- cesium hexafluoroplatinate(IV) (Cs2PtF6) (Fm-3m): PBEsol volume 20.0 Å³/atom
- PtZnF4 (I-4): PBEsol+SOC calculated smallest direct gap 0.850 eV
- InCd2AgS4 (I-42m): r²SCAN lowest optical phonon at the zone centre (negative if imaginary) 42.09 cm⁻¹, lattice thermal conductivity along the c axis at 300 K 3.112 W/(m K)
- NiPtZr2Ge2 (R3m): r²SCAN lowest optical phonon at the zone centre (negative if imaginary) 103.0 cm⁻¹